{"compound": "As3Ga2In2Sb", "space_group": "P3m1", "system": "pressure: 1.5 GPa", "method": "DFT-r2SCAN", "V/N [Å3/atom]": 26.5}
{"compound": "BiO5Ta", "space_group": "C2/c", "method": "TM", "remark": "doubtful", "hole effective mass (harmonic mean over directions) [m_e]": 2.526}
{"compound": "BrClCs4H2", "space_group": "P2/m", "system": "pressure: 6 GPa", "method": "DFT-HSE06", "remark": "without LO-TO splitting", "highest optical phonon frequency at Γ [cm^-1]": 826}
{"compound": "MgSe3TeZn3", "space_group": "P3m1", "system": "+0.5% equibiaxial strain in (11-20)", "method": "DFT-r2SCAN", "theoretical band gap E_g [eV]": 1.05}
{"compound": "AlAsGaN", "space_group": "P222_1", "method": "DFT-PBEsol", "shear modulus (VRH average) [GPa]": 45.48, "isotropic Young's modulus in the Voigt–Reuss–Hill (VRH) scheme [GPa]": 119.6, "ν (Hill average)": 0.315, "calculated Vickers hardness (empirical relation) [GPa]": 6.867, "longitudinal wave velocity of the polycrystalline aggregate [km/s]": 5.910, "polycrystalline transverse sound velocity [km/s]": 3.072}
{"compound": "Al2NP", "space_group": "P-4m2", "system": "-1.6% uniaxial strain along [100]", "method": "DFT-r2SCAN", "elastic strain energy [meV per atom]": 2.092, "axial stress under uniaxial loading (tensile positive) [GPa]": -2.887}
{"compound": "HfPd6In", "space_group": "P4/mmm", "method": "r2SCAN+SOC", "ΔH_f [eV atom⁻¹]": -0.72}
{"compound": "AsBaCu", "space_group": "P6_3/mmc", "method": "DFT-PBEsol", "elastic stiffness c33 [GPa]": 86.89, "elastic stiffness c44 [GPa]": 35.55, "ν (Hill average)": 0.244, "longitudinal wave velocity of the polycrystalline aggregate [km/s]": 4.148, "polycrystalline transverse sound velocity [km/s]": 2.413, "θ_D^el [K]": 275.4}
{"compound": "Cd2Rb2S4Sr", "space_group": "C2/m", "system": "(001)-plane biaxial strain: +2%, cell clamped out of plane", "method": "PET-OMAD-S (machine-learned potential)", "elastic strain energy [meV per atom]": 4.530, "half-trace of the in-plane stress tensor (compression negative) [GPa]": 1.247}
{"compound": "monoclinic BaCO3", "space_group": "P2_1/m", "method": "DFT-r2SCAN", "compression modulus [GPa]": 50, "experiment": "BaCO3 (witherite, Pnma): bulk modulus = 50 GPa (diamond-anvil direct volume measurement)"}
{"compound": "AgCu3In", "space_group": "Cm", "method": "r2SCAN+D3(BJ)-ATM", "V/N [Å3/atom]": 14.4}
{"compound": "CaGa2NP3Si", "space_group": "Cm", "method": "SevenNet-0 (machine-learned potential)", "compression modulus [GPa]": 61}